Calculated properties

We ran DD-PBE0 on an interstitial O2 molecule in amorphous In-Ga-Zn oxide (In:Ga:Zn = 5:1:6) (at a site beside a void where it rests at charge 0 as a triplet O2 molecule, with O bonded to In at 2.64 Å, and O bonded to Zn at 2.29 Å, Zn at 2.38 Å) (remark: a learned potential made the glass; not checked against measurements, and a related check on crystals missed; one site in one model; includes a lasting rearrangement of the glass) and found that its effective correlation energy U is -0.17 eV. When an anatase TiO2 supercell of 8 formula units with 1 Al and 1 Ta substituting for Ti (lowest arrangement found, stress-free, space group P-42m, the ideal anatase cell's axes a ≤ b) is calculated with PBEsol (remark: the same calculation in PBEsol on the r2SCAN+rVV10 structure missed its lab check), the a-axis high-frequency permittivity ε_∞ is 6.15, the ion-clamped dielectric constant along b is 6.15 and the ε_∞ (E ∥ c) is 5.69. We ran rev-vdW-DF2//r²SCAN+rVV10 on the reaction N-H* + HfCp2Me2 → N-Hf(C5H5)2Me* + CH4 (HfCp2Me2 = bis(cyclopentadienyl)dimethylhafnium) at a full inhibitor layer of acetylacetone (enol) (bound by Hacac + NH2* → C5H7O2* + NH3; 3.4 per nm²) on amorphous Si3N4 with 4.3 NH2 and 4.3 NH per nm² (1.16 nm² cell) (remark: not checked against measurements; from a constrained structure, not a true saddle; its edge-sharing tetrahedra may be unusually reactive; one patch of a glass that a learned potential made; the slab has a lower form) and found that its E_TS relative to the separated reactants is 7.51 eV, its activation barrier from the adsorbed state is 8.18 eV and its change in transition-state energy on inhibition, inhibited minus uninhibited, most favourable site on each surface is 7.34 eV. We ran r²SCAN-D4//PBE0-D3(BJ) on the gas-phase reaction Al(CH3CH(CH2)CH3)2Cl → Al(CH3CH(CH2)CH3)(CH3CHCH2)Cl + CH3 (remark: not checked against measurements) and found that its molar enthalpy of reaction at 298 K is 284.7 kJ/mol. When an O atom (bonded to 2 Ga and 1 Zn; 3.38 Å from the defect) at interstitial H (charge -1; as H on metal; nearest metals In at 1.7 Å, Ga at 3.1 Å, Ga at 3.5 Å, Zn at 3.7 Å and Ga at 3.7 Å) in amorphous InGaZnO4 of low density (5.24 g/cm³) is calculated with HSE06 on r²SCAN geometries (remark: such values missed their lab check; a learned potential made the glass; usually not the lowest form at this charge), the electric quadrupole coupling constant C_Q of the O-17 nucleus is 4.72 MHz. We ran B2GP-PLYP-D3(BJ)//ωB97X-D3(BJ) on gaseous BH(OH)2 (name: dihydroxyborane) (remark: not checked against measurements) and found that its vertical IP is 12.38 eV and its first adiabatic ionization energy is 11.14 eV. We ran harmonic transition-state theory on r²SCAN+rVV10//rev-vdW-DF2 on MoO2Br2(a) → MoOBr2(a) + O(a) on the Mo(110) surface with a preadsorbed oxygen density of 8.0 atoms/nm² (1.12 nm² cell) (remark: the same calculation in rev-vdW-DF2 missed its lab check on clean surfaces' barriers; the barrier may be far too high, as the path may not begin at the reactant's lowest pose; the saddle has no imaginary mode on a rigid slab; the layer rearranges into a higher form than its reference, and a lower one may exist) and found that its log10 of the reverse rate coefficient in s⁻¹ per surface site at 300 °C, for unit coverages of the reacting species is 8.3 and its log10 of the reactive sticking coefficient at 300 °C, neglecting site blocking by the layer is 0.0. When a Zn atom (bonded to 4 O; 3.26 Å from the defect) at interstitial H (charge -1; as a hydroxyl; nearest metals Zn at 2.4 Å, Zn at 2.5 Å, In at 2.7 Å, Zn at 2.8 Å and Zn at 3.3 Å) in amorphous In-Ga-Zn-O (In:Ga:Zn = 1:1:2) is calculated with LAK on r²SCAN geometries (remark: such values missed their lab check; a learned potential made the glass; metals trap two of the electrons, and in HSE06 such forms are almost never as stable as charge +1; includes a lasting rearrangement of the glass), the zinc-67 quadrupolar coupling C_Q is 20.6 MHz.